Calculated properties

compound; symmetry; system; method; remark; result; experiment
A15 trichromium silicide; -; substitutional iridium impurity at the chromium site, 1 out of 24; r2SCAN-L; doubtful: it includes the strain energy of another functional's geometry; substitution energy 0.60 eV; -
delafossite copper indium oxide; -; substitutional arsenic impurity at the indium site, 1 out of 7; r2SCAN50; -; "calculated widest gap near the Fermi level 5.164 eV; calculated gap between filled and empty levels 5.164 eV"; -
2H delafossite CuO2Y; -; -; DD-PBE0; -; "calculated widest gap near the Fermi level 4.393 eV; calculated gap between filled and empty levels 4.393 eV"; CuO2Y (phase not stated): optical gap 3.5 eV
Co3Ni2Si5(110) slab; P4/mmm; film thickness 3.9 Å; hybrid DFT (HSE06); doubtful; work function 5.15 eV; -